DFT results

| Formula | Symmetry | System | Method | Result |
|---|---|---|---|---|
| orthorhombic NiFe3B2 | Fmm2 | (001) plane strained biaxially by +2% | LDA | average volume per atom 8.5 Å^3/atom |
| tetragonal ordered Hf0.8Zr0.2C | I4/mmm | (001) plane strained biaxially by +1.5% | r²SCAN | density of states within about 0.2 eV of the Fermi energy 0.111 states/eV per atom; strain energy per atom 9.447 meV/atom; ⟨σ∥⟩ (tension positive) 8.116 GPa |